{"formula": "MnCdZn2", "sg": "I4/mmm, no. 139", "xc": "MS-B86bl", "calculated band-gap energy [eV]": 0.00}